DFT results

Compound; Symmetry; System; Method; Remark; no-phonon line energy for electron trapping by the defect in charge state +1 [eV]; Relaxation energy for electron capture in charge state +1 [eV]; Mean phonon energy ħω for electron capture at q = +1 [meV]; S (Huang–Rhys, lower bound) for e⁻ capture at q = +1; Classical barrier for nonradiative electron capture in the +1 charge state [eV]; Photoluminescence peak energy for radiative recombination of a conduction-band electron with the defect in charge state +1 [eV]
RuYNaH6; F-43m; Ru-on-Y antisite defect; r²SCAN with HSE06 band edges; further charges may be stable; 2.15; 0.68; 60; 11.5; 0.78; 1.46